First-principles data

r2SCAN+rVV10 run on CuZnGaSe3 (C2221, #20) finished: magnetic moment = 0.00 μB/atom
r2SCAN run on Zr2Fe3Ge (P63/mmc, #194) finished: magnetic moment = 0.76 μB/atom
r2SCAN+rVV10 run on ScNi2In2 (P-3m1, #164) finished: magnetic moment = 0.00 μB/atom
r2SCAN run on forsterite (Mg2SiO4) (Pnma) finished: magnetic moment = 0.00 μB/atom
r2SCAN run on pyrochlore Y2Ti2O7 (Fd-3m, #227) finished: magnetic moment = 0.00 μB/atom
rev-vdW-DF2 run on PdGeTe4 (P-3m1, #164) finished: magnetic moment = 0.00 μB/atom
r2SCAN+rVV10 run on Pb3Tb14Se24 (C2, #5) (remark: 4f moments left out) finished: magnetic moment = 0.00 μB/atom
r2SCAN+rVV10 run on Ag4Sn3Se8 (R-3m, #166) finished: magnetic moment = 0.00 μB/atom
HSEsol run on Zn2GeS4 (I-4, #82) finished: magnetic moment = 0.00 μB/atom
r2SCAN run on MgZn4S5 (Cmc21) finished: magnetic moment = 0.00 μB/atom
rev-vdW-DF2 run on TaAl5 (P6322) finished: magnetic moment = 0.00 μB/atom
rev-vdW-DF2 run on ZnAl2S4 (Fd-3m) finished: magnetic moment = 0.00 μB/atom